First-principles data

Ag2GaBO4 (I-4); AFQMC on cohesion (with the RPA's size correction); cohesive energy from auxiliary-field quantum Monte Carlo 4.725 eV atom⁻¹; relative correlation contribution to the cohesive energy 39 %
K2NaYF6 (Fm-3m); AFQMC on cohesion (with the RPA's size correction); cohesive energy from auxiliary-field quantum Monte Carlo 4.796 eV atom⁻¹; relative correlation contribution to the cohesive energy 25 %
CuBe2GaS4 (I-42m); AFQMC on cohesion (with the RPA's size correction); cohesive energy from auxiliary-field quantum Monte Carlo 4.22 eV atom⁻¹; relative correlation contribution to the cohesive energy 36 %
BeZnSi2P4 (I-4); AFQMC on cohesion (with the RPA's size correction); cohesive energy from auxiliary-field quantum Monte Carlo 3.98 eV atom⁻¹; relative correlation contribution to the cohesive energy 43 %
Sr3SiS4 (Pmmm); AFQMC on cohesion (with the RPA's size correction); cohesive energy from auxiliary-field quantum Monte Carlo 4.47 eV atom⁻¹; relative correlation contribution to the cohesive energy 35 %
ZnIn2SnN4 (I-42m); AFQMC on cohesion (with the RPA's size correction); cohesive energy from auxiliary-field quantum Monte Carlo 3.765 eV atom⁻¹; relative correlation contribution to the cohesive energy 58 %
hexagonal ZnTe (P63mc); AFQMC on cohesion (with the RPA's size correction); cohesive energy from auxiliary-field quantum Monte Carlo 2.46 eV atom⁻¹; relative correlation contribution to the cohesive energy 45 %; vs experimental value: ZnTe (F-43m): cohesive energy = 2.4 eV per atom
Li2CdO2 (P-3m1); AFQMC on cohesion (with the RPA's size correction); cohesive energy from auxiliary-field quantum Monte Carlo 3.71 eV atom⁻¹; relative correlation contribution to the cohesive energy 41 %
Ag2BeSiSe4 (I-4); AFQMC on cohesion (with the RPA's size correction); cohesive energy from auxiliary-field quantum Monte Carlo 3.574 eV atom⁻¹; relative correlation contribution to the cohesive energy 42 %
CaSiN2 (Cmce); AFQMC on cohesion (with the RPA's size correction); cohesive energy from auxiliary-field quantum Monte Carlo 5.415 eV atom⁻¹; relative correlation contribution to the cohesive energy 39 %
chalcopyrite CdGeP2; AFQMC on cohesion (with the RPA's size correction); cohesive energy from auxiliary-field quantum Monte Carlo 3.197 eV atom⁻¹; relative correlation contribution to the cohesive energy 54 %
Sr4SbAsO (I4mm); AFQMC on cohesion (with the RPA's size correction); cohesive energy from auxiliary-field quantum Monte Carlo 3.95 eV atom⁻¹; relative correlation contribution to the cohesive energy 38 %